We ran GGA-PBE on a (100) film of Cu<sub>2</sub>Sb (ca. 8 Å thick, outermost copper exchanged for gold) and found that its workfunction is 4.45 eV.
When the (10-10) face of α-Zr (P6<sub>3</sub>/mmc, No. 194) (8.3-Å-thick slab) is calculated with GGA-PBEsol, the workfunction is 4.47 eV. In the lab, Zr (P63/mmc) shows a work function of 4.13 eV (compact iodide-process wire after prolonged annealing, thermionic emission).
When a (11-20) film of NiCoSi<sub>4</sub> (parent-cubic {110} orientation, thickness of about 9 Å, with replacement of the outermost cobalt by iridium) is calculated with GGA-PBEsol, the workfunction is 5.02 eV.
When the (1 1 0) face of NiPdPtCo (P4mm, No. 99) (7.5-Å-thick slab) is calculated with GGA-PBEsol, the workfunction is 5.13 eV.
We ran rev-vdW-DF2 on a sheet of MoPI (P6<sub>3</sub>mc, No. 186) (layer count 1) (remark: doubtful) and found that its workfunction is 3.60 eV.
We ran PBE+D4 on the (1 1 1) face of Au (7.1-Å-thick slab) and found that its workfunction is 5.21 eV. In experiments on it, the work function is 5.31 eV (fcc, (111) face).
We ran r2SCAN+rVV10 on the (11-20) face of RuMoN<sub>2</sub> (P6<sub>3</sub>/mmc, No. 194) (4.3-Å-thick slab) and found that its workfunction is 4.36 eV.
When the (1 0 0) face of MoWTa (Fmm2, No. 42) (6.3-Å-thick slab) is calculated with DFT-LDA, the workfunction is 4.32 eV.